Calculations on Br incorporated on the Te sublattice (4-fold site) in orthorhombic CsLaCdTe3 in Cmcm, no. 63 (1 of 18 replaced) with HSE06 yield a calculated largest eigenvalue gap in the neighborhood of the Fermi level of 2.403 eV and a calculated energy of the lowest unoccupied state relative to the highest occupied state of 0.000 eV. Calculations on the (100) surface of HgZnTe2 in Pmn21 (8.9 Å film) with HISS+SOC yield a conduction band minimum below the vacuum level of 3.67 eV. Calculations on tetragonal Ti5WZn2 in I4/mmm, no. 139 with PET-MAD-S 1.6 (machine-learned potential) (remark: without LO-TO splitting) yield an ω_max(Γ) of 262 cm^-1. Calculations on Mo incorporated on the Au sublattice in alpha-TiAu (1 of 16 replaced) with r2SCAN yield an electronic DOS in a window of about ±0.4 eV centered on the Fermi energy of 0.631 states/eV per atom. With SevenNet-0 (machine-learned potential), we obtain for monoclinic MgCu3S2Te2 in C2, no. 5 an arithmetic mean of the Voigt and Reuss shear moduli of 13.18 GPa, a Hill-averaged Young's modulus of 36.52 GPa, a highest zone-center phonon frequency of the computed cell of 328.5 cm^-1, a Poisson's ratio (Voigt–Reuss–Hill average) of 0.386, a longitudinal wave velocity of the polycrystalline aggregate of 3.771 km s⁻¹ and a transverse acoustic velocity vT in polycrystalline form of 1.625 km s⁻¹. With LDA, we obtain for the (10-10) face of hexagonal Nb2Co3Ge in P6_3/mmc, no. 194 (t_film = 12.6 Å) a vacuum work function of 4.56 eV. With PBEsol, we obtain for NaCu3ZrTeSeS2 in Cm a ΔEf of -0.68 eV/atom. Calculations on hexagonal NbMoRuC in P-6m2, no. 187 with PET-MAD-S 1.6 (machine-learned potential) yield a ΔEf of -0.20 eV/atom. With r2SCAN, we obtain for monoclinic NbWV2S5Te3 in Pm, no. 6 (remark: doubtful: it includes the strain energy of another functional's geometry) a mixing enthalpy with respect to Pm W2V2S5Te3 and Pm Nb2V2S5Te3 of 0.137 meV atom⁻¹. Calculations on tetragonal ZrTa5Nb4 in P4/mmm, no. 123 with PET-MAD-S 1.6 (machine-learned potential) yield a lowest zone-centre optic mode frequency (negative when imaginary) of 34.66 cm^-1. With HSE06, we obtain for the (11-20) surface of Ta4Al2CN in P-3m1 (4.5 Å film) a calculated electronic band gap of 0.00 eV. With HSE06, we obtain for Zn incorporated on the Al sublattice in cubic Ir7Al in Fm-3m, no. 225 (1 of 4 replaced) (remark: doubtful) an electronic DOS in a window of about ±0.4 eV centered on the Fermi energy of 0.510 states/eV per atom.